Simulation summary

Within r2SCAN, orthorhombic BaSrZrRuO6 (space group No. 47) (remark: doubtful) is found to have a DOS near E_F (about ±0.2 eV) of 0.170 states/eV per atom, a spin polarization ratio near the Fermi energy of -99.95 % and a highest spin magnetic moment among all atomic sites of 1.434 μ_B.